{"formula": "Y2PdAu3Ga4", "sg": "P-4m2", "xc": "PBEsol", "formation energy [eV per atom]": -0.70}
{"formula": "BePb3Te3S", "sg": "R3m", "xc": "LDA", "electron band mass [m_0]": 1.12}
{"formula": "Li2TlGaSe2Te2", "sg": "P1", "xc": "PET-OMAD-S (machine-learned potential)", "VRH shear modulus G [GPa]": 11.36, "VRH Young's modulus [GPa]": 30.06, "Poisson's ratio from the Hill-averaged bulk and shear moduli": 0.323, "polycrystalline longitudinal sound velocity [km s⁻¹]": 2.882, "transverse acoustic velocity v_T in polycrystalline form [km s⁻¹]": 1.472, "Debye temperature Θ_D from the average sound velocity [K]": 162.2}
{"formula": "CaS2", "sg": "Pna21", "xc": "vdW-DF-C09", "bulk modulus B_0 [GPa]": 54}
{"formula": "Co4Ni3Cu", "sg": "P2/m", "case": "+2% uniaxial strain along [010]", "xc": "PBEsol", "magnetization M [μ_B/atom]": 1.05}
{"formula": "La2FeSn", "sg": "Pnma", "xc": "AM05", "electronic density of states near the Fermi level (within about 0.4 eV) [states/eV per atom]": 1.093}
{"formula": "cubic perovskite SrFeO3", "case": "parallel spin alignment", "xc": "HSE12s", "largest local magnetic moment (spin contribution) [Bohr magnetons]": 3.894, "observed": "SrFeO3 (cubic perovskite, Pm-3m): ordered moment 2.7 μB (for Fe, 77 K, stoichiometric, helical order)"}
{"formula": "TiMoS2Se2", "sg": "P3m1", "case": "+3% strain along [11-20], no Poisson relaxation", "xc": "r²SCAN+D3(BJ)", "electronic density of states near the Fermi level (within about 0.2 eV) [states/eV per atom]": 0.280, "E(ε) − E(0) [meV per atom]": 9.256, "uniaxial stress (tension positive) [GPa]": 4.764}